## strained Si(001)-2x1:H (−3.0% in-plane, negative for compression), reaction PH3(g) + H* → PH2* + H2(g) (exchange with a surface group; the two bonds swap partners) at a surface Si atom, surface cell area 2.22 nm²
r2SCAN+rVV10 results
remark: not checked against measurements
Ea (relative to the adsorbed state): 2.08 eV
ETS − E(separated reactants): 1.92 eV
activation energy of the reverse reaction starting from the adsorbed products: 2.21 eV
overall energy barrier including desorption (largest rise from any state to a later one): 2.08 eV

## SiO2(101) surface (α-cristobalite) bearing 4.9 OH/nm² as single silanols, reaction O-SiH3* + H2O → O-SiH2(OH)* + H2 (co-reactant's ligand exchange; following O-H* + SiH3(NiPr2) → O-SiH3* + HNiPr2; the grafted Si is bonded to one O of the surface), surface cell area 1.63 nm²
RPBE//r2SCAN+rVV10 results
remark: r2SCAN+rVV10 missed its lab check on barriers
Ea (relative to the adsorbed state): 1.51 eV
ETS − E(separated reactants): 1.13 eV
activation energy of the reverse reaction starting from the adsorbed products: 2.10 eV